the reaction RuH2(PF3)4* → RuH2(PF3)3* + PF3* on Ru(0001) precovered with 7.5 O per nm², 1.59 nm² cell by rev-vdW-DF2 (remark: an earlier saddle may be higher; further bonds break past the saddle) → r(Ru···P) of the scissile bond in the transition structure 3.62 Å, ν‡ (magnitude of the imaginary frequency, fixed slab) 26 cm^-1, net Bader charge of the adsorbate at the transition state -0.15 e, E$_{ZPE}$(TS) − E$_{ZPE}$(IS) 0.02 eV